First-principles data

Task: estimate the HSE result for AlB2N2P (space group I-4m2) (at a pressure of 10 GPa).
Answer: computed direct gap Eg,dir 2.268 eV

Q: What does HSE give for AgSnGaF6 (space group P312)?
A: The computed direct gap Eg,dir is 4.672 eV.

Q: What does HSE give for Ga4In3P4As3 (space group R3m)?
A: The computed direct gap Eg,dir is 0.913 eV.

Q: What does HSE give for GaIn5As6 (space group P3m1)?
A: The computed direct gap Eg,dir is 0.328 eV.

Task: estimate the HISS+SOC result for In3Ga3P4Sb2 (space group P3m1) (+1.5% shear strain between [11-20] and [1-100]) (remark: doubtful: the gap is so narrow that the bands may be crossed or inverted).
Answer: computed direct gap Eg,dir 0.033 eV

Task: estimate the HISS result for Cd7S5Se2 (space group R3m).
Answer: computed direct gap Eg,dir 2.014 eV

Q: What does PBE0 give for InNaTe2 (space group P-3m1)?
A: The computed direct gap Eg,dir is 2.093 eV.

Task: estimate the GW (G₀W₀@HSE06) result for MgNaRbO2 (space group C2/c) (ε_biax = +3% in the (001) plane, all other strains zero).
Answer: computed direct gap Eg,dir 5.103 eV